Computed values

Crystal  Symmetry  Case  Functional  D(E) averaged from about 0.2 eV below to about 0.2 eV above EF [states/eV per atom]
trigonal WMoN₂  P3m1  uniaxially strained by +1% along [112̄0]  PBEsol  0.682